First-principles data

[r²SCAN] HfZr3Ni2Ge2Si2 (space group Cm), P = 10 GPa: mean density of states in a window of roughly ±0.2 eV centred on EF = 0.526 states/eV per atom
[PBEsol+SOC] simple cubic bismuth: mean density of states in a window of roughly ±0.2 eV centred on EF = 0.594 states/eV per atom, avg. Fermi velocity vF = 12.08 10⁵ m/s
[vdW-DF3-opt2] AsS2 (space group P63/mmc): mean density of states in a window of roughly ±0.2 eV centred on EF = 0.570 states/eV per atom, relative total energy (P21 phase taken as zero) = 348.0 meV atom⁻¹
[optB88-vdW] VHf2SSe5 (space group Cm): mean density of states in a window of roughly ±0.2 eV centred on EF = 0.505 states/eV per atom, spin polarization near the Fermi level = 81.13 %, maximum atom-resolved spin moment = 1.246 Bohr magnetons
[HSE06] ZnScPdNi (space group F-43m): mean density of states in a window of roughly ±0.2 eV centred on EF = 0.476 states/eV per atom, avg. Fermi velocity vF = 6.992 10⁵ m/s
[AM05] Zr2PtNiSi4 (space group Pm), +3% biaxial strain in the (100) plane: mean density of states in a window of roughly ±0.2 eV centred on EF = 0.544 states/eV per atom
[HSE06] ZrNbSi2P2 (space group P4mm): mean density of states in a window of roughly ±0.2 eV centred on EF = 0.172 states/eV per atom
[PBEsol+SOC] W2FeB2 (space group P4/mbm), ε_[001] = +1%, uniaxial: mean density of states in a window of roughly ±0.2 eV centred on EF = 0.510 states/eV per atom, maximum atom-resolved spin moment = 1.500 Bohr magnetons, largest magnitude of the atomic orbital moment μL = 0.104 Bohr magnetons
[PBEsol] Nb3Ni2 (space group P63/mmc), [11-20], [0001] shear strain component = +2.25%: mean density of states in a window of roughly ±0.2 eV centred on EF = 1.261 states/eV per atom, strain energy Es = 1.889 meV atom⁻¹, shearing stress = 1.637 GPa
[HSE06] Ni5ZnAl2 (space group Cmmm): mean density of states in a window of roughly ±0.2 eV centred on EF = 0.165 states/eV per atom
[r2SCAN+SOC] CeCoNiBi2 (space group P4/nmm) (remark: doubtful): mean density of states in a window of roughly ±0.2 eV centred on EF = 1.089 states/eV per atom, maximum atom-resolved spin moment = 0.889 Bohr magnetons, largest magnitude of the atomic orbital moment μL = 0.171 Bohr magnetons
[PBEsol] TaIn2 (space group P6222): mean density of states in a window of roughly ±0.2 eV centred on EF = 0.730 states/eV per atom